Simulation summary

| Crystal | Space group | Case | Functional | Result |
|---|---|---|---|---|
| (0001)-oriented Fr₂RbSb surface | P6₃/mmc | 18.0 Å film | hybrid DFT (HSE06) | CBM depth below vacuum 1.61 eV |
| (010)-oriented VTaO₄ surface | P2₁/c | 4.7 Å film | DFT (LDA) | surface energy per unit area 1.56 J/m^2 |
| (010)-oriented In₃Ga₂P₄Sb surface | Cm | 8.2 Å film | hybrid DFT (HSE06) | surface energy per unit area 0.63 J/m^2 |
| CaYAgIn | F-43m | Ge substituting for In, 1 in 8 | hybrid DFT (HSE06) | density of electronic states g(E) within roughly 0.4 eV on either side of the Fermi level 0.384 states/eV per atom |